K2AgNbS4 (Fddd); r2SCAN+rVV10; absolute value of eQV_zz/h at the sulfur nucleus 8.42 MHz; maximum sulfur nuclear quadrupole resonance (NQR) frequency 4.27 MHz
YZn3 (Cmcm); r2SCAN; avg. Bader charge (Y) 1.62 e; avg. Bader charge (Zn) -0.54 e